{"compound": "CF3 adsorbed on amorphous SiO2 with 4.1 OH per nm²", "system": "coverage 0.69 per nm², intact", "method": "r²SCAN+rVV10", "remark": "one small patch, and a learned potential made the glass; the surface is metastable, as it has a lower form; at best metastable, as a reacted form is lower in r2SCAN+rVV10", "shortest nonbonded distance from adsorbate C to surface O [Å]": 3.04, "largest change in C-F bond length on adsorption [Å]": 0.003}
{"compound": "adsorbed C2F4 on hydroxylated alpha-Al2O3(0001), 15.3 bridging OH/nm²", "system": "coverage 0.73 per nm², intact", "method": "r²SCAN+rVV10", "shortest nonbonded distance from adsorbate C to surface O [Å]": 2.80, "largest change in C-F bond length on adsorption [Å]": 0.004, "largest change in C-C bond length on adsorption [Å]": -0.004}